Task: estimate the GGA-PBEsol result for YLuGe2 [Pbcm] (2 + 2 superlattice).
Answer: elastic Debye temperature 327.1 K